Computed values

crystal	symmetry	functional	result
Na₂LiAsSe₄	I4̄	AM05	direction-averaged hole mass mh (harmonic mean) 0.996 m0
Ti2Nb2CN3	P4mm	OFR2	calculated electronic band gap 0.00 eV